Simulation summary

Crystal & Symmetry & System & Method & Surface energy σ [J m-2] \\
\hline
zinc metastannate & C2/m & (001) facet, 22.9 Å film & SevenNet-l3i5 (machine-learned potential) & 0.78 \\